rock salt lead(II) telluride [Fm-3m], +0.5% isotropic strain within the (001) plane / PBEsol / density ρ 8.233 g cm⁻³ / nearest-neighbor distance averaged over all atoms 3.221 Å / d_min(Te–first shell) 3.221 Å / longest Te–neighbour distance in the first coordination sphere 3.238 Å / (001) out-of-plane strain -0.038 % [experimental value: unstrained PbTe (Fm-3m): density 8.2379 g/cm³ (single crystal, 303.2 K)]
InVO4 (indium orthovanadate) [I-4m2] / PBE / density ρ 4.851 g cm⁻³ / nearest-neighbor distance averaged over all atoms 1.924 Å / a-axis lattice constant 3.701 Å / c 11.48 Å / In-site bond length averaged over the 4 nearest neighbours 2.071 Å [experimental value: InVO4 (phase not stated): density 4.61 g/cm³ (crystalline phase)]
CdPbSe2 [P-4m2] / PBEsol / density ρ 5.952 g cm⁻³ / nearest-neighbor distance averaged over all atoms 2.727 Å / a-axis lattice constant 4.491 Å / c 6.605 Å / Pb-site bond length averaged over the 4 nearest neighbours 2.925 Å
WTi3Si2V2 [Pm] / PBEsol / density ρ 6.968 g cm⁻³ / nearest-neighbor distance averaged over all atoms 2.577 Å / a-axis lattice constant 4.395 Å / unit cell dimension b 3.266 Å / c 8.082 Å / β (conventional cell) 94.11 deg
Pb2TiNbO6 [P4/mmm] / PBE / density ρ 8.260 g cm⁻³ / nearest-neighbor distance averaged over all atoms 2.157 Å / a-axis lattice constant 4.031 Å / c 8.056 Å / Pb-site bond length averaged over the 12 nearest neighbours 2.852 Å
ordered Mg0.125Hg0.875O [P3m1] / PBE / density ρ 9.096 g cm⁻³ / nearest-neighbor distance averaged over all atoms 2.205 Å / a-axis lattice constant 3.646 Å / c 24.67 Å / Hg-site bond length averaged over the 4 nearest neighbours 2.288 Å
η-Cu2In [P63/mmc] / PBE / density ρ 8.624 g cm⁻³ / nearest-neighbor distance averaged over all atoms 2.618 Å / a-axis lattice constant 4.467 Å / c 5.390 Å / avg. 1NN shell distance (Cu site) 2.836 Å [experimental value: a = 4.278, c = 5.249 Å (Ni2In type)]
Sn2Ge3Pb3 [Pm] / PBE / density ρ 6.532 g cm⁻³ / nearest-neighbor distance averaged over all atoms 2.769 Å / a-axis lattice constant 6.512 Å / unit cell dimension b 4.563 Å / c 9.212 Å / β (conventional cell) 90.04 deg
cubic PbTiO3 [Pm-3m], started as Pm-3m / PBE / density ρ 8.051 g cm⁻³ / nearest-neighbor distance averaged over all atoms 2.149 Å / a-axis lattice constant 3.969 Å / shortest Pb nearest-neighbor distance 2.806 Å [experimental value: a = 3.96 Å (cubic perovskite); PbTiO3 (P4mm): density 7.72 g/cm³ (ceramic)]
Al3NO3 [R-3m] / PBE / density ρ 3.617 g cm⁻³ / nearest-neighbor distance averaged over all atoms 1.867 Å / a-axis lattice constant 5.677 Å / c 14.11 Å / avg. 1NN shell distance (Al site) 1.933 Å [experimental value: Al3NO3 (cubic, Fd-3m): density 3.78 g/cm³ (calculated from lattice parameter)]
TiWCo4 [F-43m] / PBEsol / density ρ 11.12 g cm⁻³ / nearest-neighbor distance averaged over all atoms 2.440 Å / a-axis lattice constant 6.536 Å / W-site bond length averaged over the 16 nearest neighbours 2.740 Å
Pb2SnTaO6 [P4/mmm] / PBEsol / density ρ 9.870 g cm⁻³ / nearest-neighbor distance averaged over all atoms 2.179 Å / a-axis lattice constant 4.079 Å / c 8.191 Å / Sn-site bond length averaged over the 6 nearest neighbours 2.069 Å
A15 V3Pt / PBE / density ρ 10.38 g cm⁻³ / nearest-neighbor distance averaged over all atoms 2.476 Å / a-axis lattice constant 4.811 Å / V-site bond length averaged over the 14 nearest neighbours 2.795 Å [experimental value: a = 4.814 Å (A15)]
ordered Hf1.5Ti0.5AlC [P-6m2] / r²SCAN / density ρ 8.650 g cm⁻³ / nearest-neighbor distance averaged over all atoms 2.398 Å / a-axis lattice constant 3.215 Å / c 28.36 Å
VCo2 [P-3m1] / PBEsol / density ρ 8.543 g cm⁻³ / nearest-neighbor distance averaged over all atoms 2.464 Å / a-axis lattice constant 2.496 Å / c 6.084 Å / Co-site bond length averaged over the 12 nearest neighbours 2.487 Å
PbGe2C [P3m1] / rev-vdW-DF2 / density ρ 7.714 g cm⁻³ / nearest-neighbor distance averaged over all atoms 2.241 Å / a-axis lattice constant 3.246 Å / avg. 1NN shell distance (Pb site) 2.455 Å